Computed values

crystal & space group & theory & net magnetic moment [μB per atom] \\
\hline
CsBeVS3 & P63/mmc, no. 194 & r²SCAN & 0.00 \\
Ni2P2O6·10H2O & Cm, no. 8 & r²SCAN+rVV10 & 0.00 \\
Ti4Ta2C5 & C2/m, no. 12 & r²SCAN & 0.00 \\
Ag2MgO2 & P-1, no. 2 & r²SCAN+rVV10 & 0.00 \\
cadmium difluoride & P42/mnm, no. 136 & r²SCAN & 0.00 \\
dilithium selenide & I4/mmm, no. 139 & r²SCAN & 0.00 \\
Bi4As2S3 & Pnma, no. 62 & r²SCAN+rVV10 & 0.00 \\
MgNb & P21/m, no. 11 & r²SCAN & 0.00 \\
FeGeTe3 & P21/m & r²SCAN+rVV10 & 0.00 \\
Be3SiB2 & Ia-3, no. 206 & r²SCAN & 0.00 \\
Cu3Ga2Sb3 & P1 & r²SCAN+rVV10 & 0.00 \\
K14(TeSe2)(PO4)4 & P1 & r²SCAN & 0.00 \\